First-principles data

formula, case, method, remark, electron affinity [eV]
MoSe6Te2W3, isolated sheet, DFT (LDA), doubtful, 3.69
Pt3S8Sn, isolated sheet, HSEsol, -, 4.61
CoBr2, sheet, DFT-PBE, not the ground state; doubtful, 5.70
MgO2Sn, isolated sheet, revPBE+D3(BJ), doubtful, 1.08
CdCl4Mn, "isolated sheet, +2% in-plane uniaxial strain perpendicular to the shortest lattice vector, other dimensions fixed", DFT-PBE, -, 4.27
Mo3S4Te2, "isolated sheet, uniaxial ε = -0.8% along the shortest lattice translation", PBE0@PBE, doubtful, 2.71
titanium(IV) telluride, isolated sheet, HSEsol, -, 4.99
S3Se3TiZr2, isolated sheet, DFT-PBE, -, 5.31
Bi2S3, "sheet, +2.4% biaxial strain in its plane", PBE+D3, -, 5.55
GaInS2, "isolated sheet, fixed InGaSe2 cell", DFT (LDA), doubtful, 5.21
S8Sn3Zr, "isolated sheet, -0.75% in-plane uniaxial strain perpendicular to the shortest lattice vector", DFT (LDA), -, 6.17
GeBi2Se2Te2, sheet, DFT-PBEsol, doubtful, 5.40
WMo2S6, "sheet, +0.8% biaxial strain in its plane", rev-vdW-DF2, -, 4.25
GaIn3Te4, "isolated sheet, in-plane εxx = εyy = +3%", DFT-HSE06, -, 4.26
Hf2S10Ti2Zr, "isolated sheet, +1% in-plane uniaxial strain perpendicular to the shortest lattice vector", DFT-HSE06, -, 5.19
Br4CuGa, "isolated sheet, in-plane εxx = εyy = +2%", optB88-vdW, -, 5.21